First-principles data

DFT (r2SCAN) predicts that In_Ga–Al_Ga in wurtzite gallium nitride has a minimum energy found with respect to the nearest pair for charge 0 and defect–defect distance 4.5 Å of 0.03 eV.
DFT (r2SCAN) gives Ba on Hf's site next to F on O's site in monoclinic HfO2 in P21/c a minimum energy found with respect to the nearest pair for charge -1 and defect–defect distance 3.57 Å of 0.58 eV, a minimum energy found with respect to the nearest pair for charge -1 and defect–defect distance 3.73 Å of 0.75 eV, a minimum energy found with respect to the nearest pair for charge -1 and defect–defect distance 3.92 Å of 0.65 eV, a minimum energy found with respect to the nearest pair for charge -1 and defect–defect distance 4.28 Å of 0.69 eV, a minimum energy found with respect to the nearest pair for charge -1 and defect–defect distance 4.52 Å of 0.68 eV and a minimum energy found with respect to the nearest pair for charge -1 and defect–defect distance 4.77 Å of 0.56 eV.